compound; symmetry; system; functional; result
In4Sb3As; Cm; -; DFT (PBE); volume 34.7 Å³/atom
VWSeSTe2; P3m1; 2 + 2 superlattice; PBE+D3(BJ); "ρ 7.977 g/cm³; mean nearest-neighbor separation 2.531 Å; unit-cell edge length a 3.359 Å; cell length c 25.61 Å; average distance from S to its 3 nearest neighbors 2.388 Å; average distance from Se to its 3 nearest neighbors 2.501 Å"